Task: estimate the HSE06 result for rock-salt GaN (Fm-3m) (+1.5% biaxial strain in the (110) plane).
Answer: calculated smallest direct gap 3.778 eV, elastic strain energy 7.392 meV/atom and direction-averaged in-plane stress σ_ip (positive for tension) 8.309 GPa
In the lab, unstrained GaN (P63mc) shows a band gap of 3.5 eV (bulk).

Task: estimate the HSE06+D3 result for C2H8BrN (C2/m) (on the lattice of C2H8IN).
Answer: calculated smallest direct gap 5.892 eV

Task: estimate the r2SCAN result for Ag2HgSiS4 (Pmn21) (-3% biaxial strain in the (001) plane).
Answer: calculated smallest direct gap 0.904 eV

Q: What does HSE06 give for Mg₂ZnBN₃ (P6₃/mmc) (-2.25% biaxial strain in (0001), no Poisson relaxation)?
A: The calculated smallest direct gap is 2.207 eV, the hole effective mass m_h* harmonically averaged over directions is 0.514 m_e, the elastic strain energy is 11.78 meV/atom and the direction-averaged in-plane stress σ_ip (positive for tension) is -7.208 GPa.